Simulation summary

Compound; Symmetry; Functional; Result
SiOF2; Pnna; r²SCAN+rVV10; "electron density of states mass 0.64 m_e; effective density of conduction states at 300 K 1.3e+19 per cm³; distance to the next conduction band 0.64 eV; hole mass 10 m_e; hole density of states mass 10 m_e; effective density of valence states at 300 K 8.2e+20 per cm³"
K₂Ni₃PdF₁₂; R3̄m, #166; r²SCAN+U; net magnetic moment 0.11 μB per atom